LiZnPtSn (F-43m)
functional: r2SCAN
formation energy: -0.5 eV per atom

trigonal SrCa₂Sb₂ (P3̄m1, No. 164)
functional: PET-OMat-S+D3(BJ) (machine-learned potential)
formation energy: -1.0 eV per atom

CsLuO2 (P63/mmc)
functional: r2SCAN
formation energy: -2.9 eV per atom

tetragonal Ni₅GeGa (P4/mmm, No. 123)
functional: TM
formation energy: -0.2 eV per atom